At the rev-vdW-DF2 level, the band of the Si-O stretch of O bonded to B and Si (mixed with the bend of OH bonded to Si; bend of OH bonded to B; the higher in wavenumber of 2 such; one mode per cell) at the reacting site after the step B-O-H* + Hf(NMe2)4 → B-O-Hf(NMe2)3* + HNMe2 (earlier: BCl3 binds at O-H and loses Cl as HCl, then H2O replaces the grafted group's Cl with OH, releasing HCl (twice)) on hydroxylated α-cristobalite SiO2(101) (single silanols, 4.9 OH/nm²) (cell covering 1.6 square nanometres) (remark: not checked against measurements; the product may have lower forms) shows a per-cell infrared absorption intensity for light polarized normal to the surface of 0.6 km/mol.